Simulation summary

Compound; Symmetry; Theory; Mean energy of the F centre's absorption band by EOM-CCSD [eV]; Photon energy of the lowest part of the F centre's band by EOM-CCSD [eV]; Splitting of the F centre's band by EOM-CCSD [eV]
Al6Ca4O12S; I-43m, no. 217; EOM-CCSD; 3.02; 3.017; 0.00
NaRbO; P4/nmm, no. 129; EOM-CCSD; 3.78; 3.677; 0.16